Simulation summary

Calculations on a 6-atom In cluster on β-Si3N4(10-10) with 4.5 NH2 and 4.5 NH per nm² (lowest form found, unreacted with the surface) with rev-vdW-DF2 (remark: the same calculation in r2SCAN+rVV10 missed its lab check) yield an energy per atom to break the cluster up completely into isolated adatoms on the surface of 0.95 eV, a detachment energy of one atom to an isolated adatom of 1.51 eV, an Eb = (E_slab + n E_atom − E_cluster/slab)/n of 1.73 eV, an energy to split into supported clusters of 4 and 2 atoms of 1.52 eV and an energy to split into supported clusters of 3 and 3 atoms of 1.94 eV.